Calculated properties

Task: estimate the PET-OMat-S (machine-learned potential) result for CuCoRhF6 (copper cobalt rhodium fluoride) in P312.
Answer: GH 12.73 GPa, isotropic Young's modulus in the Voigt–Reuss–Hill (VRH) scheme 35.81 GPa, elastic stiffness constant C11 102.0 GPa, elastic stiffness constant C12 65.88 GPa, elastic stiffness constant C13 50.70 GPa and elastic stiffness constant C33 64.31 GPa

Task: estimate the PET-OMat-S (machine-learned potential) result for Al5As2Sb3 in R-3m (+2% [0001] uniaxial strain).
Answer: cell volume per atom 21.7 A^3/atom

Q: What does r2SCAN meta-GGA give for AgCu2Sn4 in C2/m?
A: The enthalpy of formation is 0.10 eV per atom.

Task: estimate the HSE06 hybrid DFT result for Sn2Pb3Se2Te3 in C2/m.
Answer: cell volume per atom 31.4 A^3/atom

Task: estimate the r2SCAN meta-GGA result for Sr3GeH2 in Cmcm.
Answer: hole conductivity effective mass (directional harmonic mean) 0.816 m0

Q: What does PET-OMat-S (machine-learned potential) give for Mn2B2Ge in Cmmm?
A: The bulk modulus is 194 GPa.

Task: estimate the HSE06 hybrid DFT result for Na4CdAs2 in R-3m (-1.2% biaxial strain in the (0001) plane).
Answer: CBM effective mass 0.17 m0

Task: estimate the PET-MAD-S 1.6 (machine-learned potential) result for Zn4Sn2SSe5 in Cm.
Answer: GH 12.35 GPa, isotropic Young's modulus in the Voigt–Reuss–Hill (VRH) scheme 33.64 GPa, Poisson's ratio from the Hill-averaged bulk and shear moduli 0.362, longitudinal sound speed in the polycrystalline material 3.376 km s⁻¹, vt (polycrystal) 1.571 km s⁻¹ and θD from the mean sound velocity 178.7 K